compound & space group & case & method & remark & result \\
\hline
MoSn$_3$Te$_8$ (molybdenum tin telluride) & P3m1 & - & LDA & doubtful & N(E) within ~0.4 eV of E$_F$ 0.709 states/eV per atom; largest local magnetic moment (spin contribution) 1.471 μB \\
Sr$_3$V$_2$Se$_7$ (strontium vanadium selenide) & I4/mmm & - & PBEsol & - & N(E) within ~0.4 eV of E$_F$ 0.586 states/eV per atom; spin polarization around the Fermi energy 67.60 %; largest local magnetic moment (spin contribution) 1.180 μB \\
Mn$_3$NP & Cmcm & ferromagnetic & PBEsol & - & N(E) within ~0.4 eV of E$_F$ 0.705 states/eV per atom; spin polarization around the Fermi energy -30.79 %; largest local magnetic moment (spin contribution) 1.886 μB \\
intermetallic CoPt$_4$ & I4/mmm & antiferromagnetic order between adjacent (101) planes & PBEsol & - & N(E) within ~0.4 eV of E$_F$ 1.468 states/eV per atom; largest local magnetic moment (spin contribution) 1.720 μB; total energy with respect to the ferromagnetically initialised solution 129.4 meV per Co atom \\
SnPbGe$_2$ (tin lead germanide) & Pmc2$_1$ & - & PBEsol & - & N(E) within ~0.4 eV of E$_F$ 0.146 states/eV per atom \\
HfZr$_2$NbTe$_8$ (hafnium zirconium niobium telluride) & P2/m & - & LDA & - & N(E) within ~0.4 eV of E$_F$ 0.476 states/eV per atom \\
YSc$_5$SiSe$_3$S$_2$ & Cm & - & TM & - & N(E) within ~0.4 eV of E$_F$ 0.446 states/eV per atom \\
Hf$_3$NbO$_8$ (hafnium niobium oxide) & P$\bar{4}$m2 & -0.75% equibiaxial strain in (001) & MS2 & doubtful: the average over energy may be far from the value at the Fermi level itself, and can even change the other way & N(E) within ~0.4 eV of E$_F$ 0.314 states/eV per atom \\
Sr$_4$Hf$_3$TiO$_{11}$ (strontium hafnium titanium oxide) & Pm & - & BEEF-vdW & - & N(E) within ~0.4 eV of E$_F$ 0.223 states/eV per atom \\
intermetallic Ti$_7$Mo$_6$ & R$\bar{3}$m & +1.5% equibiaxial strain in (0001) & OFR2 & - & N(E) within ~0.4 eV of E$_F$ 1.149 states/eV per atom \\
intermetallic W$_2$MoCo$_2$Ni$_7$ & C2/m & -4.5% equibiaxial strain in (010) & HSE12s & - & N(E) within ~0.4 eV of E$_F$ 0.582 states/eV per atom \\
WMoC (tungsten molybdenum carbide) & Pca2$_1$ & +1.6% axial strain in the [001] direction & vdW-DF2 & - & N(E) within ~0.4 eV of E$_F$ 0.544 states/eV per atom \\
V$_4$O$_9$ (vanadium oxide) & Pnma & +1.5% strain along [010], no Poisson relaxation & PBEsol & - & N(E) within ~0.4 eV of E$_F$ 0.319 states/eV per atom; spin polarization around the Fermi energy 53.07 %; largest local magnetic moment (spin contribution) 0.783 μB; energy relative to the unstrained structure 2.476 meV/atom; uniaxial tensile stress (negative in compression) 4.664 GPa \\
intermetallic Mg$_2$Pd$_5$Ag$_3$Au$_2$ & Cm & - & r2SCAN & - & N(E) within ~0.4 eV of E$_F$ 0.335 states/eV per atom \\
Nb$_2$S$_8$VW & Cmmm, orthorhombic & - & PBEsol & - & N(E) within ~0.4 eV of E$_F$ 0.608 states/eV per atom; spin polarization around the Fermi energy 6.22 %; largest local magnetic moment (spin contribution) 0.532 μB \\
Be12V & I4/mmm & - & WC & - & N(E) within ~0.4 eV of E$_F$ 0.233 states/eV per atom; spin polarization around the Fermi energy 0.43 %; largest local magnetic moment (spin contribution) 0.377 μB \\
V2Mn4GeSi & I4mm & - & r2SCAN & doubtful & N(E) within ~0.4 eV of E$_F$ 0.586 states/eV per atom; spin polarization around the Fermi energy -87.99 %; largest local magnetic moment (spin contribution) 1.116 μB; E − E(P4/mmm order, 100% unlike pairs) 104.8 meV/atom \\
Ti$_2$VIr$_2$CoAl$_2$ & I222 & - & r2SCAN & - & N(E) within ~0.4 eV of E$_F$ 0.239 states/eV per atom; spin polarization around the Fermi energy 16.85 %; largest local magnetic moment (spin contribution) 2.176 μB; E − E(P$\bar{4}$m2 order, 100% unlike pairs) 46.52 meV/atom \\
intermetallic SrAg$_2$AuGa$_4$ & I4/mmm & +2.4% axial strain in the [001] direction & r2SCAN & - & N(E) within ~0.4 eV of E$_F$ 0.371 states/eV per atom; uniaxial tensile stress (negative in compression) 0.945 GPa \\
intermetallic Pt$_4$Ag$_2$InGa & P4/mmm & -2% equibiaxial strain in (001) & MS-B86bl & - & N(E) within ~0.4 eV of E$_F$ 0.290 states/eV per atom \\
TaWS$_2$Se$_2$ & P$\bar{3}$m1 & - & HSE06+D3(BJ) & - & N(E) within ~0.4 eV of E$_F$ 0.275 states/eV per atom \\
In$_6$PBi$_2$Sb$_3$ & Cm & +3% axial strain in the [001] direction & r2SCAN & - & N(E) within ~0.4 eV of E$_F$ 0.074 states/eV per atom; energy relative to the unstrained structure 5.031 meV/atom; uniaxial tensile stress (negative in compression) 1.595 GPa \\
TiSn$_3$S$_2$Se$_4$Te$_2$ & P3m1 & lattice parameters set to TiMo$_3$S$_2$Se$_4$Te$_2$ values & SOGGA & - & N(E) within ~0.4 eV of E$_F$ 0.620 states/eV per atom \\
intermetallic Pt$_4$NiAg & P4/mmm & antiferromagnetic order between adjacent (110) planes & optB86b-vdW+SOC & doubtful: differences from other cells or methods may come from unequal k-meshes, smearings or other settings & N(E) within ~0.4 eV of E$_F$ 1.233 states/eV per atom \\
intermetallic IrRh$_3$Al$_{12}$ & Imm2 & +3.6% shear, axes [100] and [001] & SCAN & - & N(E) within ~0.4 eV of E$_F$ 0.214 states/eV per atom \\
intermetallic Zr$_3$TaNb$_8$ & R3m & - & HISS & - & N(E) within ~0.4 eV of E$_F$ 1.348 states/eV per atom \\
Si$_9$C$_7$ & R3m & under an applied pressure of 1 GPa & vdW-DF2 & doubtful & N(E) within ~0.4 eV of E$_F$ 0.219 states/eV per atom \\
Hf$_2$Zr$_5$C$_3$N$_4$ & R3m & under an applied pressure of 4 GPa & BEEF-vdW & - & N(E) within ~0.4 eV of E$_F$ 0.245 states/eV per atom \\
InAu$_2$Al$_2$P$_5$ (indium gold aluminum phosphide) & C222$_1$ & lattice parameters set to InGa$_2$Al$_2$P$_5$ values & r2SCAN & - & N(E) within ~0.4 eV of E$_F$ 0.389 states/eV per atom \\
Ge7SiC4 & P3m1 & - & HSE06 & - & N(E) within ~0.4 eV of E$_F$ 0.131 states/eV per atom \\
intermetallic Au$_2$InPd$_7$Sn$_2$ & Cm & lattice parameters set to Au$_2$AgPd$_7$Sn$_2$ values & r2SCAN & - & N(E) within ~0.4 eV of E$_F$ 0.397 states/eV per atom \\
intermetallic IrSn & R$\bar{3}$m & - & r2SCAN & - & N(E) within ~0.4 eV of E$_F$ 0.551 states/eV per atom; energy relative to the Cmcm phase 371.1 meV/atom \\